Simulation summary

* Ni2GeSi (space group P21/m), (001) surface, 5.7 Å film: r2SCAN work function φ 4.49 eV
* TiSnSe₄ (space group No. 10), 2D form, 1L: PBE+D3(BJ) work function φ 5.63 eV